Crystal; Symmetry; System; Functional; Remark; Result
Ba2Sr7; P-31m; -; HSE06; doubtful; calculated gap between filled and empty levels 0.044 eV
Al2C2Ti3W (11-20); P3m1; 4.5 Å film; r²SCAN+SOC; -; work function 3.8 eV